Calculated properties

DFT (PBE) run on ordered Ge0.5Si0.5O2 in Cc, #9, (001) in-plane biaxial strain of +1.6% finished: lattice constant a = 5.200 Å, lattice constant b = 9.022 Å, lattice constant c = 8.470 Å, density = 2.754 g/cm³, strain normal to the (001) plane = -0.446 %
DFT (PBEsol) run on potassium hydride (KH) in Fm-3m, #225 finished: static dielectric constant = 7.6